With DFT (r2SCAN), we obtain for diffusion of P along the Rh(111)–α-quartz SiO2(0001) coincidence boundary, SiO2 being O-terminated (near-coincidence 13:4 cell, rotated through 13.9°, SiO2 layer under -1.5% and -1.5% in-plane strain) (remark: this method missed its lab check; an idealized interface) a relative stability of substitutional P (energy above the lowest-energy P state there) of 0.32 eV and an energy of substitutional P paired with an Rh-site vacancy, relative to the lowest-energy P state there of 0.50 eV.